Simulation summary

ZnSn4 in I4/mmm, 119Sn Mössbauer spectrum | r²SCAN | δ(Sn) relative to CaSnO₃ or SnO₂ 2.54 mm/s | quadrupolar splitting for Sn -0.09 mm/s | electric field gradient V_zz at Sn 1.03 ×10²¹ V/m² | asymmetry parameter of the electric field gradient at Sn 0.58
Mn5Sn(PO4)6 in P1, 119Sn Mössbauer spectrum | r²SCAN | δ(Sn) relative to CaSnO₃ or SnO₂ -0.23 mm/s | quadrupolar splitting for Sn 0.21 mm/s | electric field gradient V_zz at Sn -2.22 ×10²¹ V/m² | asymmetry parameter of the electric field gradient at Sn 0.88
Cu₄MnSn in F4̄3m, #216, 119Sn Mössbauer effect | r²SCAN | δ(Sn) relative to CaSnO₃ or SnO₂ 1.50 mm/s | quadrupolar splitting for Sn -0.02 mm/s | electric field gradient V_zz at Sn 0.21 ×10²¹ V/m² | asymmetry parameter of the electric field gradient at Sn 0.00
O₆RhSbSn in P4₂nm, #102, 119Sn Mössbauer effect | r²SCAN | δ(Sn) relative to CaSnO₃ or SnO₂ 0.13 mm/s | quadrupolar splitting for Sn -0.51 mm/s | electric field gradient V_zz at Sn 5.36 ×10²¹ V/m² | asymmetry parameter of the electric field gradient at Sn 0.95
CaScSn in P4/nmm, 119Sn Mössbauer spectrum | r²SCAN | δ(Sn) relative to CaSnO₃ or SnO₂ 1.75 mm/s | quadrupolar splitting for Sn -0.17 mm/s | electric field gradient V_zz at Sn 2.06 ×10²¹ V/m² | asymmetry parameter of the electric field gradient at Sn 0.00
Pd₂SnSr₂ in C2/c, #15, 119Sn Mössbauer effect | r²SCAN | δ(Sn) relative to CaSnO₃ or SnO₂ 1.80 mm/s | quadrupolar splitting for Sn -0.10 mm/s | electric field gradient V_zz at Sn 1.07 ×10²¹ V/m² | asymmetry parameter of the electric field gradient at Sn 0.70
N₃Sn₂Ti₅ in R3̄m, #166, 119Sn Mössbauer effect | r²SCAN | δ(Sn) relative to CaSnO₃ or SnO₂ 1.97 mm/s | quadrupolar splitting for Sn 2.22 mm/s | electric field gradient V_zz at Sn -26.8 ×10²¹ V/m² | asymmetry parameter of the electric field gradient at Sn 0.00
Br₂Cl₄Rb₂Sn in I4/mmm, #139, 119Sn Mössbauer effect | r²SCAN+rVV10 | δ(Sn) relative to CaSnO₃ or SnO₂ 0.78 mm/s | quadrupolar splitting for Sn 0.05 mm/s | electric field gradient V_zz at Sn -0.62 ×10²¹ V/m² | asymmetry parameter of the electric field gradient at Sn 0.00
RhGaSn in F-43m, 119Sn Mössbauer spectrum | r²SCAN | δ(Sn) relative to CaSnO₃ or SnO₂ 1.68 mm/s | quadrupolar splitting for Sn 0.00 mm/s
InPd₂RhSn₂Y₃ in Amm2, #38, 119Sn Mössbauer effect | r²SCAN | δ(Sn) relative to CaSnO₃ or SnO₂ 1.69 mm/s | quadrupolar splitting for Sn 0.44 mm/s | electric field gradient V_zz at Sn -5.20 ×10²¹ V/m² | asymmetry parameter of the electric field gradient at Sn 0.35
MgP₂Pt₇Sn₂ in I4/mmm, #139, 119Sn Mössbauer effect | r²SCAN | δ(Sn) relative to CaSnO₃ or SnO₂ 2.08 mm/s | quadrupolar splitting for Sn 0.12 mm/s | electric field gradient V_zz at Sn -1.40 ×10²¹ V/m² | asymmetry parameter of the electric field gradient at Sn 0.00
AuBaSn₂Zn in I4̄m2, #119, 119Sn Mössbauer effect | r²SCAN | δ(Sn) relative to CaSnO₃ or SnO₂ 1.97 mm/s | quadrupolar splitting for Sn -0.65 mm/s | electric field gradient V_zz at Sn 7.73 ×10²¹ V/m² | asymmetry parameter of the electric field gradient at Sn 0.32
Bi₃Sc₁₀Sn₃ in P6̄2m, #189, 119Sn Mössbauer effect | r²SCAN | δ(Sn) relative to CaSnO₃ or SnO₂ 1.78 mm/s | quadrupolar splitting for Sn -0.93 mm/s | electric field gradient V_zz at Sn 10.9 ×10²¹ V/m² | asymmetry parameter of the electric field gradient at Sn 0.41
CuSnZr in Pnma, #62, 119Sn Mössbauer effect | r²SCAN | δ(Sn) relative to CaSnO₃ or SnO₂ 1.53 mm/s | quadrupolar splitting for Sn -0.68 mm/s | electric field gradient V_zz at Sn 8.17 ×10²¹ V/m² | asymmetry parameter of the electric field gradient at Sn 0.10
LaLiNiSn in F4̄3m, #216, 119Sn Mössbauer effect | r²SCAN | δ(Sn) relative to CaSnO₃ or SnO₂ 1.68 mm/s | quadrupolar splitting for Sn 0.00 mm/s
cesium hexafluorostannate in P3̄m1, #164, 119Sn Mössbauer effect | r²SCAN | δ(Sn) relative to CaSnO₃ or SnO₂ -0.24 mm/s | quadrupolar splitting for Sn -0.24 mm/s | electric field gradient V_zz at Sn 2.94 ×10²¹ V/m² | asymmetry parameter of the electric field gradient at Sn 0.00
AgCr₄Se₈Sn in F4̄3m, #216, 119Sn Mössbauer effect | r²SCAN | δ(Sn) relative to CaSnO₃ or SnO₂ 2.71 mm/s | quadrupolar splitting for Sn 0.00 mm/s
ordered Ti₂Sn₀.₅Ge₀.₅N in P6̄m2, #187, 119Sn Mössbauer effect | r²SCAN | δ(Sn) relative to CaSnO₃ or SnO₂ 1.96 mm/s | quadrupolar splitting for Sn 2.17 mm/s | electric field gradient V_zz at Sn -26.1 ×10²¹ V/m² | asymmetry parameter of the electric field gradient at Sn 0.00
Na₂O₆SnTe in P2₁/c, #14, 119Sn Mössbauer effect | r²SCAN | δ(Sn) relative to CaSnO₃ or SnO₂ -0.02 mm/s | quadrupolar splitting for Sn 0.14 mm/s | electric field gradient V_zz at Sn -1.43 ×10²¹ V/m² | asymmetry parameter of the electric field gradient at Sn 0.97
Tl4Mg3SnF12 in Im-3m, 119Sn Mössbauer spectrum | r²SCAN | δ(Sn) relative to CaSnO₃ or SnO₂ 4.53 mm/s | quadrupolar splitting for Sn 0.00 mm/s
Ag₂Se₂Sn in C2/c, #15, 119Sn Mössbauer effect | r²SCAN+rVV10 | δ(Sn) relative to CaSnO₃ or SnO₂ 3.64 mm/s | quadrupolar splitting for Sn 0.85 mm/s | electric field gradient V_zz at Sn -9.74 ×10²¹ V/m² | asymmetry parameter of the electric field gradient at Sn 0.59
BaCl₈H₂Sn in P1̄, #2, 119Sn Mössbauer effect | r²SCAN+rVV10 | δ(Sn) relative to CaSnO₃ or SnO₂ 0.69 mm/s | quadrupolar splitting for Sn -0.62 mm/s | electric field gradient V_zz at Sn 6.83 ×10²¹ V/m² | asymmetry parameter of the electric field gradient at Sn 0.77
Au₁₂In₃Sn in Pmm2, #25, 119Sn Mössbauer effect | r²SCAN | δ(Sn) relative to CaSnO₃ or SnO₂ 2.33 mm/s | quadrupolar splitting for Sn 0.39 mm/s | electric field gradient V_zz at Sn -4.72 ×10²¹ V/m² | asymmetry parameter of the electric field gradient at Sn 0.12
Sr2SnSbSe5 in Cmc21, 119Sn Mössbauer spectrum | r²SCAN+rVV10 | δ(Sn) relative to CaSnO₃ or SnO₂ 2.39 mm/s | quadrupolar splitting for Sn 0.80 mm/s | electric field gradient V_zz at Sn -8.90 ×10²¹ V/m² | asymmetry parameter of the electric field gradient at Sn 0.71
Ag2Sn2Te3 in P21/c, 119Sn Mössbauer spectrum | r²SCAN+rVV10 | δ(Sn) relative to CaSnO₃ or SnO₂ 3.29 mm/s | quadrupolar splitting for Sn 0.65 mm/s | electric field gradient V_zz at Sn -6.85 ×10²¹ V/m² | asymmetry parameter of the electric field gradient at Sn 0.97
BaSnS2 in Pmn21, 119Sn Mössbauer spectrum | r²SCAN+rVV10 | δ(Sn) relative to CaSnO₃ or SnO₂ 3.37 mm/s | quadrupolar splitting for Sn 0.64 mm/s | electric field gradient V_zz at Sn -7.09 ×10²¹ V/m² | asymmetry parameter of the electric field gradient at Sn 0.76
Sc2RuSn in P4/mmm, 119Sn Mössbauer spectrum | r²SCAN | δ(Sn) relative to CaSnO₃ or SnO₂ 2.04 mm/s | quadrupolar splitting for Sn 1.07 mm/s | electric field gradient V_zz at Sn -13.0 ×10²¹ V/m² | asymmetry parameter of the electric field gradient at Sn 0.00
SrAg2GaSn in I4mm, 119Sn Mössbauer spectrum | r²SCAN | δ(Sn) relative to CaSnO₃ or SnO₂ 1.95 mm/s | quadrupolar splitting for Sn -0.66 mm/s | electric field gradient V_zz at Sn 7.96 ×10²¹ V/m² | asymmetry parameter of the electric field gradient at Sn 0.00
Cu₂Sn₂Sr in I4/mmm, #139, 119Sn Mössbauer effect | r²SCAN | δ(Sn) relative to CaSnO₃ or SnO₂ 1.88 mm/s | quadrupolar splitting for Sn -0.94 mm/s | electric field gradient V_zz at Sn 11.4 ×10²¹ V/m² | asymmetry parameter of the electric field gradient at Sn 0.00
La₃Rh₄Sn₄ in I4̄3m, #217, 119Sn Mössbauer effect | r²SCAN | δ(Sn) relative to CaSnO₃ or SnO₂ 1.80 mm/s | quadrupolar splitting for Sn 1.70 mm/s | electric field gradient V_zz at Sn -20.5 ×10²¹ V/m² | asymmetry parameter of the electric field gradient at Sn 0.00
ordered NaSn₀.₅Ge₀.₅Se₂ in Pmn2₁, #31, 119Sn Mössbauer effect | r²SCAN+rVV10 | δ(Sn) relative to CaSnO₃ or SnO₂ 3.19 mm/s | quadrupolar splitting for Sn 1.50 mm/s | electric field gradient V_zz at Sn -17.5 ×10²¹ V/m² | asymmetry parameter of the electric field gradient at Sn 0.43
Y6Sn2TeSe3 in C2/m, 119Sn Mössbauer spectrum | r²SCAN+rVV10 | δ(Sn) relative to CaSnO₃ or SnO₂ 1.87 mm/s | quadrupolar splitting for Sn -0.02 mm/s | electric field gradient V_zz at Sn 0.25 ×10²¹ V/m² | asymmetry parameter of the electric field gradient at Sn 0.20